Simulation summary

Calculations on TaNb3CN3 in Pmm2 (under uniaxial strain of +1% in the [001] direction) with DFT (PBEsol) yield a lattice constant a of 2.851 Å, a lattice constant b of 2.948 Å, a lattice constant c of 10.32 Å, a density of 9.834 g/cm³, a mean distance to the nearest neighbour of 2.216 Å and a shortest distance from N to its first shell of neighbours of 2.205 Å.

With HSE06@PBE, we obtain for Mg3SnGe2Si2N8 in P1 a theoretical smallest direct gap of 2.818 eV.

With DFT (PBEsol), we obtain for BaSrW2O8 in I-4 a hole mass (harmonic mean over directions) of 2.604 m_e, a shear modulus (Hill average) of 28.12 GPa, a Young's modulus (Hill average) of 73.95 GPa, an elastic constant C11 of 107.3 GPa and an elastic constant C12 of 60.54 GPa.

With r2SCAN+rVV10, we obtain for HfMoSe5 in I4mm a density of states within about 0.2 eV of the Fermi level of 0.596 states/eV per atom.